formula & case & method & remark & q (stable for all EF in the bixbyite In₂O₃ gap) [e] \\
\hline
O vacancy–H complex near the amorphous Al₂O₃/bixbyite In₂O₃(001) interface & d_int = 0.1 Å (in a-Al₂O₃, from interface #1) & DFT (r2SCAN) & one site in one model; shallow levels aren't counted; the passivant doesn't stay bonded at the defect & 3 \\